DFT results

entrance-channel complex of the gas-phase IrCl₃ + CH₃CH₂I → Ir(C₂H₅)Cl₃I oxidative addition, total spin 1 / ωB97X-D3(BJ) / C–I distance (bond broken in the reaction) 2.13 Å / C-I Mayer bond order (bond broken by the reaction) 0.99 / r(Ir–C) for the bond made in the reaction 3.78 Å / Mayer bond order of the Ir–C bond formed in the reaction 0.00 / r(Ir–I) for the bond made in the reaction 2.59 Å / Mayer bond order of the Ir–I bond formed in the reaction 0.65
oxidative addition Mo(C₆H₆)(CO)₂(g) + CH₃CH₂I(g) → Mo(C₂H₅)(C₆H₆)I(CO)₂(g) / ωB97X-D3(BJ) (remark: the path may end in a higher isomer of the product) / interatomic distance of the former C–I bond in the product 4.71 Å / MBO(C···I) for the cleaved bond in the product 0.00 / r_Mo–C (new bond, product geometry) 2.30 Å / MBO of the newly formed Mo–C bond in the product 0.95 / r_Mo–I (new bond, product geometry) 2.79 Å / MBO of the newly formed Mo–I bond in the product 1.00